Simulation summary

Calculations on rhombohedral RbIF<sub>2</sub> in R-3m, rhombohedral with r²SCAN yield a calculated lowest direct bandgap of 2.60 eV and a calculated band gap with SOC of 2.28 eV.
Calculations on Li2PuSbS4 in P2/m with HSE06 yield a calculated lowest direct bandgap of 1.68 eV.
With r2SCAN+rVV10, we obtain for monoclinic Cs<sub>2</sub>LiPuI<sub>6</sub> in C2/m, monoclinic a calculated lowest direct bandgap of 1.03 eV and a calculated band gap with SOC of 0.88 eV.
Calculations on orthorhombic MnSiPO in Pmc2<sub>1</sub>, orthorhombic with HSE06 yield a calculated lowest direct bandgap of 1.14 eV.
With HSE06, we obtain for triclinic HgReF<sub>6</sub> in P-1, triclinic a calculated lowest direct bandgap of 0.88 eV.
With HSE06, we obtain for monoclinic Rb<sub>3</sub>Ca(PO<sub>4</sub>)<sub>2</sub> in C2/m, monoclinic a calculated lowest direct bandgap of 0.70 eV.
With HSE06, we obtain for cubic Ba<sub>4</sub>O<sub>3</sub> in P-43m, cubic a calculated lowest direct bandgap of 0.72 eV and a calculated band gap with SOC of 0.45 eV.
Calculations on triclinic RbCe<sub>2</sub>Br<sub>8</sub> in P-1, triclinic with HSE06 yield a calculated lowest direct bandgap of 0.33 eV.